Calculations on the Cl-for-Si substitution at the coincidence interface of Ta-terminated TaN(0001) (WC structure type) on Pnma NiSi(010) (most favorable segregation site, 1 solute per 1.42 nm², supercell with 5:19 surface cells, rotation angle 7.4°, in-plane strains in TaN of 3.5% and -3%) with DFT (r2SCAN) (remark: an idealized interface, with no sites tried inside the TaN) yield a d<sub>min</sub>(Cl-Ta) at the Cl solute of 2.37 Å, a d<sub>min</sub>(Cl-Si) at the Cl solute of 2.69 Å, a d<sub>min</sub>(Cl-Ni) at the Cl solute of 2.87 Å, a d<sub>min</sub>(Cl-N) at the Cl solute of 3.08 Å, a QTAIM charge of the Cl solute of -0.78 e and a volume of the Voronoi polyhedron around the Cl solute of 15.4 Å3.